Calculated properties

Task: estimate the r2SCAN result for yttrium zinc germanide (Y3Zn2Ge4) in C2/m.
Answer: minimum Zn–Ge interatomic distance 2.45 Å and minimum Y–Ge interatomic distance 2.93 Å

Task: estimate the r2SCAN+U result for vanadium oxide (V5O12) in C2.
Answer: N_v at room temperature 5.8e+20 per cm³, VB1–VB2 splitting in the spin channel of the VBM 1.39 eV and energy distance to the opposite-spin VBM 1.39 eV